First-principles data

orthorhombic titanium niobium germanide (Ti2NbGe6) (C222, #21), -3% biaxial strain in the (010) plane, other dimensions held by r²SCAN -> density of electronic states g(E) within roughly 0.2 eV on either side of the Fermi level 0.301 states/eV per atom, elastic strain energy 36.74 meV per atom, half-trace of the in-plane stress tensor (compression negative) -13.10 GPa
orthorhombic intermetallic FeCo2Sn3 (Cmmm, #65), +0.5% uniaxial strain along [100] by PBE -> density of electronic states g(E) within roughly 0.2 eV on either side of the Fermi level 0.991 states/eV per atom, spin polarization near the Fermi level -55.87 %, largest local spin magnetic moment μ_spin 1.480 Bohr magnetons